Compound	Case	Functional	Remark	Result
gas-phase reaction LaI3 + H2O → LaI2(OH) + HI	-	r2SCAN-D4//PBE0-D3(BJ)	not checked against measurements	reaction enthalpy at 298 K 29.3 kJ/mol
gas-phase reaction Si(CH3)3(OCH3) + SiH(NH2)3 → SiH(CH3)3 + Si(NH2)3(OCH3)	second reactant: a molecular model of a hydride on nitride; surface modeled: silicon nitride	PW6B95-D3(BJ)//ωB97X-D3(BJ)	not checked against measurements	reaction enthalpy at 298 K -14.1 kJ/mol
gas-phase reaction Te(tBu)2 + NH3 → Te(tBu)(NH2) + isobutane	-	PBE0-D3(BJ)	not checked against measurements	reaction enthalpy at 298 K 11.4 kJ/mol; reaction entropy at 298 K and 1 bar 27 J/(mol K)
the gas-phase reaction CH3N(CH3)CH2CH2NCH2 → CH3N(CH3)CHCH2 + CH2NH	-	r2SCAN-D4//PBE0-D3(BJ)	not checked against measurements	reaction enthalpy at 298 K 52.6 kJ/mol
gas-phase reaction Al(N(CH3)2)2(Me-amd) → Al(CH3NC(CH2)NCH3)(N(CH3)2) + HN(CH3)2	Me-amd: N,N'-dimethylacetamidinate	ωB97M-V//PBE0-D3(BJ)	not checked against measurements	reaction enthalpy at 298 K 222.9 kJ/mol
the gas-phase ligand exchange WCl5 + AlH3 → WHCl4 + AlH2Cl	-	r2SCAN-D4//ωB97X-D3(BJ)	not checked against measurements; strong spin-orbit coupling is left out	reaction enthalpy at 298 K -73.9 kJ/mol
gas-phase ligand exchange Al(CH3CH(CH3)O)(CH3)2 + SiH3N(CH3)2 → Al(CH3CH(CH3)O)(N(CH3)2)(CH3) + SiH3CH3	-	ωB97M-V//ωB97X-D3(BJ)	not checked against measurements	reaction enthalpy at 298 K -38.6 kJ/mol; Gibbs energy of reaction at 100 °C and 1 bar -26.6 kJ/mol; Gibbs energy of reaction at 200 °C and 1 bar -23.4 kJ/mol; Gibbs energy of reaction at 300 °C and 1 bar -20.1 kJ/mol; Gibbs energy of reaction at 400 °C and 1 bar -16.9 kJ/mol
the gas-phase abstraction SiH2Cl2 + H → SiHCl2 + H2	-	CCSD(T)//ωB97X-D3(BJ)	-	reaction enthalpy at 298 K -48.5 kJ/mol
the gas-phase abstraction Ru(C2H5)Cp(CO)2 + NH2 → Ru(CH3CH)Cp(CO)2 + NH3	-	r2SCAN-D4//ωB97X-D3(BJ)	the same calculation in ωB97M-V missed its lab check on transition metals' reaction enthalpies	reaction enthalpy at 298 K -47.7 kJ/mol
the gas-phase reaction Ru(EtCp)(dmpd) + H2O → Ru(dmpd)(OH) + EtCpH	dmpd: 2,4-dimethylpentadienyl	ωB97M-V//PBE0-D3(BJ)	not checked against measurements	reaction enthalpy at 298 K 228.6 kJ/mol; Gibbs energy of reaction at 298 K and 1 bar 213 kJ/mol; Gibbs energy of reaction at 500 K and 1 bar 203 kJ/mol; Gibbs energy of reaction at 700 K and 1 bar 193 kJ/mol
bimolecular gas-phase abstraction step H + Al(CH3)3 → Al(CH2)(CH3)2 + H2	-	r2SCAN-D4//ωB97X-D3(BJ)	-	reaction enthalpy at 298 K -34.7 kJ/mol
the gas-phase reaction Hhfac → CF3CCC(CF3)O + H2O	Hhfac: hexafluoroacetylacetone (enol), hfac: hexafluoroacetylacetonate	optB88-vdW//PBE0-D3(BJ)	not checked against measurements	reaction enthalpy at 298 K 214.8 kJ/mol
gas-phase reaction Al(CH3CH(CH3)O)(N(CH3)2)2 → Al(CH3CH(CH2)O)(N(CH3)2) + HN(CH3)2	-	r2SCAN+rVV10//PBE0-D3(BJ)	not checked against measurements	reaction enthalpy at 298 K 175.2 kJ/mol
gas-phase reaction SnMe3(NEtMe) → SnHMe3 + MeN=CHMe	-	r2SCAN-D4//PBE0-D3(BJ)	not checked against measurements	reaction enthalpy at 298 K 70.2 kJ/mol
gas-phase reaction ScBr3 + NH3 → ScBr2(NH2) + HBr	-	CCSD(T)//PBE0-D3(BJ)	not checked against measurements	reaction enthalpy at 298 K 88.0 kJ/mol
gas-phase reaction Ir(thd)(cod) + NH3 → Ir(NH2)(cod) + Hthd	cod: 1,5-cyclooctadiene, thd: 2,2,6,6-tetramethyl-3,5-heptanedionato	ωB97M(2)//PBE0-D3(BJ)	not checked against measurements; a species has a lower, rearranged form	reaction enthalpy at 298 K 193.4 kJ/mol
the gas-phase reaction Al(N(CH3)2)Cl2 → Al(N(CH3)2)Cl + Cl	-	r2SCAN+rVV10//PBE0-D3(BJ)	not checked against measurements	reaction enthalpy at 298 K 486.9 kJ/mol
gas-phase reaction GeF4 + H2S → GeF3(SH) + HF	-	PBE0-D3(BJ)	not checked against measurements	reaction enthalpy at 298 K -5.8 kJ/mol; reaction entropy at 298 K and 1 bar 16 J/(mol K)
gas-phase oxidative addition Ir(acac)(CO) + N2H4 → Ir(acac)(NH2)2(CO)	acac: acetylacetonate	r2SCAN-D4//ωB97X-D3(BJ)	the same calculation in ωB97M-V missed its lab check on transition metals' reaction enthalpies	reaction enthalpy at 298 K -242.1 kJ/mol
gas-phase reaction MoCl4 + H2 → MoHCl3 + HCl	-	CCSD(T)//PBE0-D3(BJ)	not checked against measurements	reaction enthalpy at 298 K 87.8 kJ/mol
gas-phase reaction GeCl4 + HF → GeFCl3 + HCl	-	ωB97M-V//PBE0-D3(BJ)	-	reaction enthalpy at 298 K 4.4 kJ/mol; Gibbs energy of reaction at 298 K and 1 bar 0.0 kJ/mol; Gibbs energy of reaction at 500 K and 1 bar -3 kJ/mol; Gibbs energy of reaction at 700 K and 1 bar -5 kJ/mol
gas-phase reaction Si(CH3)3(N(CH3)2) + Si(OCH3)(OSiH3)3 → Si(CH3)3(OSi(OSiH3)3) + N(CH3)3	second reactant: a molecular model of a methoxy group; surface modeled: silica	PW6B95-D3(BJ)//ωB97X-D3(BJ)	not checked against measurements	reaction enthalpy at 298 K -115.7 kJ/mol
gas-phase ligand-exchange reaction AlCl3 + SiH(CH3)3 → AlHCl2 + SiCl(CH3)3	-	r2SCAN-D4//ωB97X-D3(BJ)	not checked against measurements	reaction enthalpy at 298 K 33.0 kJ/mol
gas-phase reaction Zr(iBu)Cl3 → ZrHCl3 + Me2C=CH2	-	PBE0-D3(BJ)	not checked against measurements	reaction enthalpy at 298 K 135.8 kJ/mol; reaction entropy at 298 K and 1 bar 170 J/(mol K)
the gas-phase reaction Mg(thd)2 + HF → MgF(thd) + Hthd	thd: 2,2,6,6-tetramethyl-3,5-heptanedionato	ωB97M(2)//PBE0-D3(BJ)	not checked against measurements	reaction enthalpy at 298 K 72.9 kJ/mol
gas-phase ligand-exchange reaction WOCl4 + Al(CH3)3 → WO(CH3)Cl3 + Al(CH3)2Cl	-	r2SCAN-D4//ωB97X-D3(BJ)	not checked against measurements	reaction enthalpy at 298 K -64.6 kJ/mol
gas-phase reaction Sc(acac)3 → Sc(acac)2(CH3) + CH3C(O)CHCO	acac: acetylacetonate	r2SCAN-D4//PBE0-D3(BJ)	not checked against measurements	reaction enthalpy at 298 K 350.1 kJ/mol
bimolecular gas-phase abstraction step H + WF6 → WF5 + HF	-	CCSD(T)//ωB97X-D3(BJ)	the same calculation in ωB97M-V missed its lab check on transition metals' reaction enthalpies; strong spin-orbit coupling is left out	reaction enthalpy at 298 K -70.3 kJ/mol
gas-phase reaction Al(CH3)Cl2 → Al(CH3)Cl + Cl	-	r2SCAN+rVV10//PBE0-D3(BJ)	not checked against measurements	reaction enthalpy at 298 K 489.4 kJ/mol
gas-phase reaction CH2CHOH → C2H2 + H2O	-	r2SCAN+rVV10//PBE0-D3(BJ)	not checked against measurements	reaction enthalpy at 298 K 143.9 kJ/mol
gas-phase protolysis RhCp(CO)2 + HCOOH → Rh(HCOO)(CO)2 + CpH	-	CCSD(T)//ωB97X-D3(BJ)	the same calculation in ωB97M-V missed its lab check on transition metals' reaction enthalpies	reaction enthalpy at 298 K 73.4 kJ/mol
the gas-phase protolysis MoOF4 + HCl → MoOClF3 + HF	-	ωB97M-V//ωB97X-D3(BJ)	this method missed its lab check on transition metals' reaction enthalpies	reaction enthalpy at 298 K 23.6 kJ/mol; Gibbs energy of reaction at 100 °C and 1 bar 20.1 kJ/mol; Gibbs energy of reaction at 200 °C and 1 bar 19.2 kJ/mol; Gibbs energy of reaction at 300 °C and 1 bar 18.2 kJ/mol; Gibbs energy of reaction at 400 °C and 1 bar 17.3 kJ/mol